Computed values

TlAg2CuTe2 (P-1)
functional: r2SCAN+rVV10
modulus of rigidity (G): 13.9 GPa
modulus of elasticity in tension: 37.3 GPa

KBi2Br7 (P-1)
functional: HSEsol
volume: 38 Å³/atom

CsAuBr3 (I4/mcm)
functional: r2SCAN+rVV10
density ρ: 5.74 g/cm3
cohesive energy: 2.83 eV/atom
D(E_F): 0.071 per eV per atom

W11Pr4Ra9O48 (P1), no spin
functional: r2SCAN
ΔE_f: -2.9 eV/atom

FeMnY2O6 (P2_1/m)
functional: r2SCAN+U
ΔE_f: -2.9 eV/atom

ZnSO4 (I-4)
functional: an optimally tuned hybrid (PBE-based)
tuned short-range Hartree–Fock exchange fraction: 36.3 %
spread of the Wannier function used for tuning: 1.27 Å²

FeHgI4 (I222)
functional: r2SCAN+U+rVV10
total magnetic moment per atom: 0.0 μB/atom

Co2O(PO4) (P4122)
functional: r2SCAN
highest magnetic moment on any atom: 2.77 μB
saturation magnetization: 0.00 T
energy of the lowest non-ferromagnetic order relative to the ferromagnetic state: -125 meV per magnetic atom